Calculated properties

| compound | symmetry | functional | ΔE_mix vs. P-3m1 HfS2 and P-3m1 HfSe2 [meV/atom] |
|---|---|---|---|
| HfSSe | P2/m | r2SCAN+rVV10 | 3.646 |